With GGA-PBE, we obtain for Y2ScAlO6 (P-6m2) a formation energy of -3.4 eV per atom.
Calculations on SnC (P63mc) (started as P63mc (form 1)) with PET-MAD-S 1.6 (machine-learned potential) yield a formation energy of 0.7 eV per atom.
With GGA-PBEsol, we obtain for enargite-type Cu3PS4 a formation energy of -0.3 eV per atom.
Calculations on PtNiGeSi (Pm) with GGA-PBEsol (remark: doubtful: it includes the strain energy of another functional's geometry) yield a formation energy of -0.5 eV per atom.
With GGA-PBEsol, we obtain for IrPt (Pm-3m) a formation energy of 0.4 eV per atom.
Calculations on Li4TiCrO6 (C2) with PBE+U yield a formation energy of -2.6 eV per atom.
Calculations on Li2BiNbO6 (R3) with GGA-PBE (remark: doubtful: it includes the strain energy of another functional's geometry) yield a formation energy of -1.8 eV per atom.
Calculations on EuIr3Pb6 (Cmcm) with PBE+U yield a formation energy of 0.0 eV per atom.